Simulation summary

According to LAK on r2SCAN geometries, an O atom (neighbours Ga at 1.82 Å (which has 3 O), In at 2.13 Å (5 O), In at 2.19 Å (6 O); 2.79 Å from the defect) at an O vacancy (charge +1; the missing O was bonded to 1 In and 2 Ga; nearest metals Ga at 1.8 Å, Ga at 2.0 Å, In at 2.5 Å, In at 3.2 Å and Ga at 3.7 Å) in amorphous InGaZnO4 (cooled at 3 K/ps) (remark: not checked against measurements; a learned potential made the glass; this form is never the stable one in HSE06) has a Fermi contact coupling A_iso of ¹⁷O of -28.8 MHz, a smallest-magnitude principal component of the oxygen-17 hyperfine interaction of -12.4 MHz, a ¹⁷O hyperfine principal value (intermediate in magnitude) of -13.1 MHz and a principal ¹⁷O hyperfine coupling constant of largest magnitude of -61.0 MHz.